{"formula": "H⁺ fragment ion production via e⁻ + PHBr → PBr + H⁺ + 2e⁻ in the gas phase", "xc": "r²SCAN-D4//ωB97X-D3(BJ)", "remark": "not checked against measurements", "thermodynamic threshold energy at 0 K [eV]": 16.60}
{"formula": "the gas-phase ion-pair formation e⁻ + SnH2(NCMe) → SnH(NCMe)⁺ + H⁻ + e⁻", "case": "NCMe: acetonitrile", "xc": "r²SCAN-D4//ωB97X-D3(BJ)", "remark": "not checked against measurements", "thermodynamic threshold energy at 0 K [eV]": 7.92}
{"formula": "the gas-phase ion-pair formation e⁻ + Rh(C2H4) → Rh⁻ + C2H4⁺ + e⁻", "xc": "r²SCAN-D4//ωB97X-D3(BJ)", "remark": "not checked against measurements; an atom's spin-orbit lowering may be too small", "thermodynamic threshold energy at 0 K [eV]": 11.07}
{"formula": "gas-phase dissociative ionization e⁻ + MoCp2(OH) → MoCp(OH) + Cp⁺ + 2 e⁻", "xc": "PBE0-D3(BJ)//ωB97X-D3(BJ)", "remark": "not checked against measurements", "thermodynamic threshold energy at 0 K [eV]": 11.35}
{"formula": "the gas-phase dissociative electron attachment e⁻ + SiH2(CF3) → SiH(CF3)⁻ + H", "xc": "ωB97M-V//ωB97X-D3(BJ)", "remark": "not checked against measurements", "thermodynamic threshold energy at 0 K [eV]": 1.05}
{"formula": "gas-phase dissociative electron attachment e⁻ + InMe(SH) → InMe + SH⁻", "xc": "CCSD(T)//ωB97X-D3(BJ)", "remark": "not checked against measurements", "thermodynamic threshold energy at 0 K [eV]": -0.49}
{"formula": "gas-phase ion-pair formation e⁻ + SnMeI2 → SnMeI⁺ + I⁻ + e⁻", "xc": "ωB97M-V//ωB97X-D3(BJ)", "remark": "not checked against measurements", "thermodynamic threshold energy at 0 K [eV]": 6.70}
{"formula": "gas-phase dissociative electron attachment e⁻ + Mo(NtBu)(NH2) → Mo(NtBu) + NH2⁻", "xc": "B2GP-PLYP-D3(BJ)//ωB97X-D3(BJ)", "remark": "not checked against measurements; a ground state's spin is unsure; spin-contaminated", "thermodynamic threshold energy at 0 K [eV]": 3.41}
{"formula": "gas-phase dissociative electron attachment e⁻ + nPrCOOH → CH3CH2CHC(O)OH⁻ + H", "case": "parent molecule: butyric acid", "xc": "r²SCAN-D4//ωB97X-D3(BJ)", "remark": "not checked against measurements", "thermodynamic threshold energy at 0 K [eV]": 2.28}
{"formula": "gas-phase dissociative ionization e⁻ + HfH(vinyl)3 → HfH(vinyl)2 + C2H3⁺ + 2 e⁻", "xc": "r²SCAN-D4//ωB97X-D3(BJ)", "remark": "not checked against measurements", "thermodynamic threshold energy at 0 K [eV]": 12.31}
{"formula": "gas-phase dipolar dissociation e⁻ + CF3CH2CHF2 → CF3CH2⁻ + CHF2⁺ + e⁻", "case": "parent molecule: 1,1,1,3,3-pentafluoropropane", "xc": "B2GP-PLYP-D3(BJ)//ωB97X-D3(BJ)", "remark": "not checked against measurements", "thermodynamic threshold energy at 0 K [eV]": 11.26}
{"formula": "gas-phase dissociative electron attachment e⁻ + HfMe(OMe) → HfMe + OCH3⁻", "xc": "CCSD(T)//ωB97X-D3(BJ)", "remark": "not checked against measurements", "thermodynamic threshold energy at 0 K [eV]": 3.75}
{"formula": "the gas-phase dissociative ionization e⁻ + AuCl3 → AuCl2⁺ + Cl + 2 e⁻", "xc": "CCSD(T)//ωB97X-D3(BJ)", "remark": "not checked against measurements; a ground state's spin is unsure", "thermodynamic threshold energy at 0 K [eV]": 12.15}
{"formula": "gas-phase dissociative ionization e⁻ + Cu(acac)(CNMe) → Cu(acac)⁺ + CNMe + 2 e⁻", "case": "CNMe: methyl isocyanide, acac: acetylacetonato", "xc": "PBE0-D3(BJ)//ωB97X-D3(BJ)", "remark": "not checked against measurements; the double hybrid and the other functionals disagree", "thermodynamic threshold energy at 0 K [eV]": 9.34}
{"formula": "dissociative attachment of a free electron to FeCl(CO)2 (gas phase, products Fe(CO)2⁻ and Cl)", "xc": "ωB97M-V//ωB97X-D3(BJ)", "remark": "not checked against measurements; a ground state's spin is unsure; spin-contaminated", "thermodynamic threshold energy at 0 K [eV]": 3.41}
{"formula": "dissociative attachment of a free electron to SiOF(OH) (gas phase, products SiO(OH)⁻ and F)", "xc": "PBE0-D3(BJ)//ωB97X-D3(BJ)", "remark": "not checked against measurements", "thermodynamic threshold energy at 0 K [eV]": 3.67}